Computed values

compound; symmetry; theory; remark; result
trigonal Cu₂In₂Sb (copper indium antimonide); P3̄m1, trigonal; r2SCAN meta-GGA; -; lowest zone-center optical phonon frequency (negative if imaginary) 72.82 1/cm
hexagonal CaHOBr; P6₃mc, hexagonal; HSEsol+SOC; without LO-TO splitting; ω_max(Γ) 3747 1/cm